{"compound": "W (110), bare", "system": "reaction Ru(dmpd)2 → C14H21Ru* + H* (by C-H scission; Ru(dmpd)2 = bis(2,4-dimethylpentadienyl)ruthenium), A = 1.13 nm² per cell", "method": "rev-vdW-DF2//r2SCAN+rVV10", "remark": "r2SCAN+rVV10 missed its lab check on barriers; crowded by its periodic images; the adsorbed molecule has a nearly broken bond", "barrier height measured from the adsorbed state [eV]": 0.44}
{"compound": "silanol-terminated SiO₂(101) in the α-cristobalite structure, αOH = 4.9 OH/nm² (single silanols only)", "system": "reaction O-MoCl4* + iPrOH → O-MoCl3(OiPr)* + HCl (co-reactant's ligand exchange; following O-H* + MoCl5 → O-MoCl4* + HCl; the grafted Mo is bonded to one O of the surface), A = 1.63 nm² per surface cell", "method": "HSE06-D3(BJ)//r2SCAN+rVV10", "remark": "r2SCAN+rVV10 missed its lab check on barriers", "ΔE‡ (from the adsorbed state) [eV]": 0.89, "TS energy vs. separated reactants [eV]": -0.21, "reverse barrier height with respect to the products in their adsorbed state [eV]": 0.02, "energetic span of the reaction path, desorption included (largest rise from any state to a later one) [eV]": 1.21}
{"compound": "Ge(100)-(2×1), with one OH and one H on each dimer, and every OH on the same side of the row", "system": "reaction O-H* + WF6 → O-WF5* + HF (first ligand exchange), 1.28 nm² cell", "method": "HSE06-D3(BJ)//r2SCAN+rVV10", "remark": "r2SCAN+rVV10 missed its lab check on barriers", "ΔE‡ (from the adsorbed state) [eV]": 0.81, "TS energy vs. separated reactants [eV]": 0.00, "reverse barrier height with respect to the products in their adsorbed state [eV]": 1.40, "energetic span of the reaction path, desorption included (largest rise from any state to a later one) [eV]": 0.81}
{"compound": "clean a-InGaZnO₄", "system": "etch step (*F)2(*O)2(*OH)Zn → the surface without it + ZnF2(g) (ZnF2 leaving; once the site has reacted with 2 HF), surface area of 1.16 nm² per cell", "method": "rev-vdW-DF2//r2SCAN+rVV10", "remark": "not checked against measurements; one patch of a glass that a learned potential made; other bonds change too; the products lie above the transition state; the saddle covers only part of the step", "reaction barrier [eV]": 1.04, "effective barrier including desorption, defined as the largest rise from any state to a later state [eV]": 2.36}
{"compound": "hydroxylated bixbyite Y2O3(111), with 3.1 bridging OH per nm²", "system": "reaction OH* + EtSH → SEt* + H2O (surface group's replacement), 1.94 nm² cell", "method": "HSE06-D3(BJ)//r2SCAN+rVV10", "remark": "not checked against measurements; the product isn't quite the equation's; the saddle may be that of another motion", "ΔE‡ (from the adsorbed state) [eV]": 0.12, "TS energy vs. separated reactants [eV]": -0.86, "reverse barrier height with respect to the products in their adsorbed state [eV]": 0.22, "energetic span of the reaction path, desorption included (largest rise from any state to a later one) [eV]": 0.55}
{"compound": "bare TiN(100)", "system": "reaction Ru(C6H6)(chd) → Ru(chd)* + C6H6* (Ru(C6H6)(chd) = (benzene)(1,3-cyclohexadiene)ruthenium) at a full inhibitor layer of acetic acid (bound by AcOH → C2H3O2* + ½ H2; 5.6 per nm²), less one molecule per cell,, 1.78 nm² cell", "method": "r2SCAN+rVV10", "remark": "not checked against measurements; from a constrained structure, not a true saddle; its electronic state is in doubt", "barrier height measured from the adsorbed state [eV]": 0.89}
{"compound": "pristine β-Si₃N₄(0001)", "system": "etch step CH3Cl(g) → CH3 (on 1 N) + Cl (on 1 Si) (CH3Cl breaking its C-Cl bond), surface area of 1.50 nm² per cell", "method": "HSE06-D3(BJ)//r2SCAN+rVV10", "remark": "not checked against measurements; the surface is metastable, as it has a lower form", "barrier height measured from the adsorbed state [eV]": 1.04, "ETS relative to the separated reactants [eV]": -0.15, "activation energy of the reverse reaction [eV]": 2.62}
{"compound": "Si(100)-(2×1), with one H on each dimer atom", "system": "etch step Cl(g) → Cl (on its neighbour Si), with none of the surface's bonds parted (the first reaction of Cl• near the Si-Si back bond of (*Si)2SiCl2; once the site has reacted with 1 HCl), 1.18 nm² cell", "method": "r2SCAN+rVV10", "remark": "this method missed its lab check on barriers; a barrierless path may exist; a structure isn't fully relaxed; another bond may react more easily; its electronic state is in doubt; semilocal DFT tends to lower or remove radicals' barriers; the etchant has already bound at the start; the saddle may be that of another motion", "activation energy from the initial state [eV]": 0.10}
{"compound": "m-HfO₂(1̄11), clean surface", "system": "etch step CHF3(g) → CF2 (near the surface, with no covalent bond to it) + F (on 1 Hf) + H (on 1 O) (CHF3 breaking its C-F bond), surface area of 1.31 nm² per cell", "method": "RPBE//r2SCAN+rVV10", "remark": "not checked against measurements; a lower path may exist", "barrier height measured from the adsorbed state [eV]": 0.92, "ETS relative to the separated reactants [eV]": 1.04, "activation energy of the reverse reaction [eV]": 0.20, "overall activation energy, taken as the largest climb from any state to a later one [eV]": 1.04}
{"compound": "dimerized (100) face of Si₀.₅Ge₀.₅ (2×1 reconstruction, every dimer atom singly Cl-terminated)", "system": "reaction Cl* + SiH3Me → H* + SiH2MeCl (SiH3Me = methylsilane), A = 1.22 nm² per cell", "method": "rev-vdW-DF2//r2SCAN+rVV10", "remark": "r2SCAN+rVV10 missed its lab check on barriers; one random arrangement of the alloy", "barrier height measured from the adsorbed state [eV]": 1.13, "apparent activation energy relative to the separated reactants [eV]": 0.95}
{"compound": "Mo (110), bare", "system": "reaction MeSH → SMe* + H* (by S-H scission; MeSH = methanethiol), A = 1.12 nm² per cell", "method": "r2SCAN+rVV10", "remark": "this method missed its lab check on barriers", "barrier height measured from the adsorbed state [eV]": 0.17, "apparent activation energy relative to the separated reactants [eV]": -1.63}
{"compound": "4H-SiC(0001̄) with bilayer-height steps and H termination away from the reaction site", "system": "reaction H2O(g) → OH* + H* (dissociative adsorption; OH goes to the Si atom and H to the C atom) at an atom of a step's edge and a top atom bonded to it (bare Si and bare C), A = 2.62 nm² per surface cell", "method": "rev-vdW-DF2//r2SCAN+rVV10", "remark": "r2SCAN+rVV10 missed its lab check on barriers", "ΔE‡ (from the adsorbed state) [eV]": 0.10, "TS energy vs. separated reactants [eV]": -0.72, "activation energy of the reverse reaction [eV]": 2.89}
{"compound": "adsorbate-free Si(001)-(2×1)", "system": "reaction AsH3(g) → AsH2* + H* (dissociative adsorption; AsH2 goes to the Si atom and H to the Sb atom) at the two atoms of one dimer (bare Si and bare Sb), A = 2.36 nm² per surface cell", "method": "rev-vdW-DF2//r2SCAN+rVV10", "remark": "r2SCAN+rVV10 missed its lab check on barriers; a barrierless path may exist; a lower path may exist; the adsorbed state is at another site", "ΔE‡ (from the adsorbed state) [eV]": 1.09}
{"compound": "otherwise H-terminated Si(001)-(2×1)", "system": "reaction Cl* + H* → HCl(g) (recombinative desorption) at the two atoms of one dimer (Si-Cl and Sn-H), A = 2.36 nm² per surface cell", "method": "r2SCAN+rVV10", "remark": "this method missed its lab check on barriers", "energy barrier [eV]": 2.02, "reverse barrier height with respect to the products in their adsorbed state [eV]": 0.02, "energetic span of the reaction path, desorption included (largest rise from any state to a later one) [eV]": 2.33}
{"compound": "hexagonal wurtzite ZnO(0001) surface hydroxylated with 5.6 bridge-bonded OH per nm²", "system": "reaction O-GaMe2* + H2O → O-GaMe(OH)* + CH4 (co-reactant's ligand exchange; following O-H* + GaMe3 → O-GaMe2* + CH4; the grafted Ga is bonded to one O and one OH of the surface), A = 1.08 nm² per surface cell", "method": "r2SCAN+rVV10", "remark": "this method missed its lab check on barriers; the barrier may be largely the molecule's release from another site; the polar slab has an unscreened field", "ΔE‡ (from the adsorbed state) [eV]": 1.19, "TS energy vs. separated reactants [eV]": -0.06, "reverse barrier height with respect to the products in their adsorbed state [eV]": 1.55, "energetic span of the reaction path, desorption included (largest rise from any state to a later one) [eV]": 1.19}
{"compound": "clean InP(110)", "system": "etch step *In + *PH2 + HCl(g) → *In-Cl + PH3(g) (HCl turning PH2 into PH3; once the site has reacted with 2 HCl), surface area of 1.47 nm² per cell", "method": "HSE06-D3(BJ)//r2SCAN+rVV10", "remark": "not checked against measurements; a higher saddle may lie on the way; the barrier may be largely the molecule's release from another site; the reference surface relaxed to a lower form", "barrier height measured from the adsorbed state [eV]": 0.71, "ETS relative to the separated reactants [eV]": -0.03, "energy barrier of the back reaction from the adsorbed products [eV]": 0.35}